{"compound": "TlAgBaI4", "space_group": "P21/m", "method": "r2SCAN+rVV10", "thallium electric field gradient (V_zz) [×10²¹ V/m²]": 7.27, "electric field gradient asymmetry η at the thallium nucleus": 0.68, "silver electric field gradient (V_zz) [×10²¹ V/m²]": -2.26, "electric field gradient asymmetry η at the silver nucleus": 0.43, "barium electric field gradient (V_zz) [×10²¹ V/m²]": 6.68, "electric field gradient asymmetry η at the barium nucleus": 0.74}
{"compound": "Hf3Pd2N", "space_group": "Cmmm", "method": "r²SCAN", "nitrogen electric field gradient (V_zz) [×10²¹ V/m²]": 1.58, "electric field gradient asymmetry η at the nitrogen nucleus": 0.50, "magnitude of the N quadrupole coupling constant [MHz]": 0.780, "highest zero-field quadrupole resonance frequency of the N nuclei [MHz]": 0.682}
{"compound": "InVI2F", "space_group": "P4/mmm", "method": "r2SCAN+U+rVV10", "indium electric field gradient (V_zz) [×10²¹ V/m²]": -0.047, "electric field gradient asymmetry η at the indium nucleus": 0.00, "magnitude of the In quadrupole coupling constant [MHz]": 0.883, "highest zero-field quadrupole resonance frequency of the In nuclei [MHz]": 0.147, "vanadium electric field gradient (V_zz) [×10²¹ V/m²]": -7.97, "electric field gradient asymmetry η at the vanadium nucleus": 0.00}
{"compound": "Ti3ReRh2", "space_group": "P4/mmm", "method": "r²SCAN", "rhenium electric field gradient (V_zz) [×10²¹ V/m²]": 17.4, "electric field gradient asymmetry η at the rhenium nucleus": 0.00, "magnitude of the Re quadrupole coupling constant [MHz]": 817, "highest zero-field quadrupole resonance frequency of the Re nuclei [MHz]": 245, "rhodium electric field gradient (V_zz) [×10²¹ V/m²]": -5.13, "electric field gradient asymmetry η at the rhodium nucleus": 0.00}
{"compound": "K2B4O5(OH)4", "space_group": "Pbcn", "method": "r²SCAN", "potassium electric field gradient (V_zz) [×10²¹ V/m²]": 1.62, "electric field gradient asymmetry η at the potassium nucleus": 0.59, "magnitude of the K quadrupole coupling constant [MHz]": 2.36, "highest zero-field quadrupole resonance frequency of the K nuclei [MHz]": 1.25}
{"compound": "CuCdF4", "space_group": "I4/mcm", "method": "r2SCAN+U", "copper electric field gradient (V_zz) [×10²¹ V/m²]": -17.1, "electric field gradient asymmetry η at the copper nucleus": 0.05, "magnitude of the Cu quadrupole coupling constant [MHz]": 90.8, "highest zero-field quadrupole resonance frequency of the Cu nuclei [MHz]": 45.4, "cadmium electric field gradient (V_zz) [×10²¹ V/m²]": 2.45, "electric field gradient asymmetry η at the cadmium nucleus": 0.00}
{"compound": "perovskite sodium trifluoromanganate", "method": "r2SCAN+U", "sodium electric field gradient (V_zz) [×10²¹ V/m²]": -0.80, "electric field gradient asymmetry η at the sodium nucleus": 0.62, "magnitude of the Na quadrupole coupling constant [MHz]": 2.01, "highest zero-field quadrupole resonance frequency of the Na nuclei [MHz]": 1.07, "manganese electric field gradient (V_zz) [×10²¹ V/m²]": 1.15, "electric field gradient asymmetry η at the manganese nucleus": 0.14}
{"compound": "Ba6Rh2PBr3", "space_group": "C2/m", "method": "r2SCAN+rVV10", "rhodium electric field gradient (V_zz) [×10²¹ V/m²]": -0.48, "electric field gradient asymmetry η at the rhodium nucleus": 0.01, "phosphorus electric field gradient (V_zz) [×10²¹ V/m²]": 1.84, "electric field gradient asymmetry η at the phosphorus nucleus": 0.01}
{"compound": "BaTaAsO6", "space_group": "P312", "method": "r²SCAN", "oxygen electric field gradient (V_zz) [×10²¹ V/m²]": 8.59, "electric field gradient asymmetry η at the oxygen nucleus": 0.21, "magnitude of the O quadrupole coupling constant [MHz]": 5.32, "highest zero-field quadrupole resonance frequency of the O nuclei [MHz]": 1.58}
{"compound": "BaBiBS4", "space_group": "P21/m", "method": "r²SCAN", "barium electric field gradient (V_zz) [×10²¹ V/m²]": 6.12, "electric field gradient asymmetry η at the barium nucleus": 0.15, "magnitude of the Ba quadrupole coupling constant [MHz]": 34.9, "highest zero-field quadrupole resonance frequency of the Ba nuclei [MHz]": 17.5, "bismuth electric field gradient (V_zz) [×10²¹ V/m²]": 25.2, "electric field gradient asymmetry η at the bismuth nucleus": 0.34}
{"compound": "BaSrNiF6", "space_group": "P-31c", "method": "r2SCAN+U", "fluorine electric field gradient (V_zz) [×10²¹ V/m²]": 5.44, "electric field gradient asymmetry η at the fluorine nucleus": 0.23}
{"compound": "Al3AsSe3", "space_group": "Cm", "method": "r2SCAN+rVV10", "arsenic electric field gradient (V_zz) [×10²¹ V/m²]": 2.78, "electric field gradient asymmetry η at the arsenic nucleus": 0.94, "magnitude of the As quadrupole coupling constant [MHz]": 20.9, "highest zero-field quadrupole resonance frequency of the As nuclei [MHz]": 11.9}
{"compound": "Li3GeF7", "space_group": "Cm", "method": "r²SCAN", "germanium electric field gradient (V_zz) [×10²¹ V/m²]": 0.75, "electric field gradient asymmetry η at the germanium nucleus": 0.74, "magnitude of the Ge quadrupole coupling constant [MHz]": 3.57, "highest zero-field quadrupole resonance frequency of the Ge nuclei [MHz]": 0.568}
{"compound": "Pu(HF2)F2", "space_group": "Cmcm", "method": "r2SCAN+U", "hydrogen electric field gradient (V_zz) [×10²¹ V/m²]": 1.05, "electric field gradient asymmetry η at the hydrogen nucleus": 0.04, "magnitude of the H quadrupole coupling constant [MHz]": 0.073, "highest zero-field quadrupole resonance frequency of the H nuclei [MHz]": 0.055}
{"compound": "Cr2B", "space_group": "Pnma", "method": "r²SCAN", "boron electric field gradient (V_zz) [×10²¹ V/m²]": -0.47, "electric field gradient asymmetry η at the boron nucleus": 0.50, "magnitude of the B quadrupole coupling constant [MHz]": 0.462, "highest zero-field quadrupole resonance frequency of the B nuclei [MHz]": 0.241}
{"compound": "Cs3Ag2BaBr9", "space_group": "P-3m1", "method": "r2SCAN+rVV10", "silver electric field gradient (V_zz) [×10²¹ V/m²]": -0.34, "electric field gradient asymmetry η at the silver nucleus": 0.00, "barium electric field gradient (V_zz) [×10²¹ V/m²]": -6.60, "electric field gradient asymmetry η at the barium nucleus": 0.00, "magnitude of the Ba quadrupole coupling constant [MHz]": 37.7, "highest zero-field quadrupole resonance frequency of the Ba nuclei [MHz]": 18.8}
{"compound": "Rb2K2OCl2", "space_group": "I4/mmm", "method": "r2SCAN+rVV10", "rubidium electric field gradient (V_zz) [×10²¹ V/m²]": -10.5, "electric field gradient asymmetry η at the rubidium nucleus": 0.00, "magnitude of the Rb quadrupole coupling constant [MHz]": 33.8, "highest zero-field quadrupole resonance frequency of the Rb nuclei [MHz]": 16.9, "potassium electric field gradient (V_zz) [×10²¹ V/m²]": -10.0, "electric field gradient asymmetry η at the potassium nucleus": 0.11}
{"compound": "TlCuMnTeSe2", "space_group": "P21/m", "method": "r²SCAN", "manganese electric field gradient (V_zz) [×10²¹ V/m²]": -0.82, "electric field gradient asymmetry η at the manganese nucleus": 0.83, "magnitude of the Mn quadrupole coupling constant [MHz]": 6.51, "highest zero-field quadrupole resonance frequency of the Mn nuclei [MHz]": 1.77, "tellurium electric field gradient (V_zz) [×10²¹ V/m²]": -16.6, "electric field gradient asymmetry η at the tellurium nucleus": 0.33}
{"compound": "AgCoSe2", "space_group": "R-3m", "method": "r²SCAN", "silver electric field gradient (V_zz) [×10²¹ V/m²]": -18.3, "electric field gradient asymmetry η at the silver nucleus": 0.00, "cobalt electric field gradient (V_zz) [×10²¹ V/m²]": 3.70, "electric field gradient asymmetry η at the cobalt nucleus": 0.00, "magnitude of the Co quadrupole coupling constant [MHz]": 37.6, "highest zero-field quadrupole resonance frequency of the Co nuclei [MHz]": 8.06}
{"compound": "Na2ZnSi3O8", "space_group": "P21", "method": "r²SCAN", "zinc electric field gradient (V_zz) [×10²¹ V/m²]": 4.68, "electric field gradient asymmetry η at the zinc nucleus": 0.31, "magnitude of the Zn quadrupole coupling constant [MHz]": 13.8, "highest zero-field quadrupole resonance frequency of the Zn nuclei [MHz]": 4.07}
{"compound": "BiGaSbO6", "space_group": "P-31c", "method": "r²SCAN", "bismuth electric field gradient (V_zz) [×10²¹ V/m²]": -6.18, "electric field gradient asymmetry η at the bismuth nucleus": 0.00, "magnitude of the Bi quadrupole coupling constant [MHz]": 63.0, "highest zero-field quadrupole resonance frequency of the Bi nuclei [MHz]": 10.5, "gallium electric field gradient (V_zz) [×10²¹ V/m²]": 2.31, "electric field gradient asymmetry η at the gallium nucleus": 0.00}
{"compound": "hillite Ca2Zn(PO4)2·2H2O", "method": "r²SCAN", "calcium electric field gradient (V_zz) [×10²¹ V/m²]": 2.13, "electric field gradient asymmetry η at the calcium nucleus": 0.75, "magnitude of the Ca quadrupole coupling constant [MHz]": 2.10, "highest zero-field quadrupole resonance frequency of the Ca nuclei [MHz]": 0.423, "zinc electric field gradient (V_zz) [×10²¹ V/m²]": -5.71, "electric field gradient asymmetry η at the zinc nucleus": 0.36}
{"compound": "Sc2ZrAu3", "space_group": "P2/m", "method": "r²SCAN", "scandium electric field gradient (V_zz) [×10²¹ V/m²]": -1.12, "electric field gradient asymmetry η at the scandium nucleus": 0.06, "magnitude of the Sc quadrupole coupling constant [MHz]": 5.98, "highest zero-field quadrupole resonance frequency of the Sc nuclei [MHz]": 1.28, "zirconium electric field gradient (V_zz) [×10²¹ V/m²]": -3.03, "electric field gradient asymmetry η at the zirconium nucleus": 0.36}
{"compound": "YbMgGa4", "space_group": "P-6m2", "method": "r²SCAN", "magnesium electric field gradient (V_zz) [×10²¹ V/m²]": -0.39, "electric field gradient asymmetry η at the magnesium nucleus": 0.00, "magnitude of the Mg quadrupole coupling constant [MHz]": 1.87, "highest zero-field quadrupole resonance frequency of the Mg nuclei [MHz]": 0.560}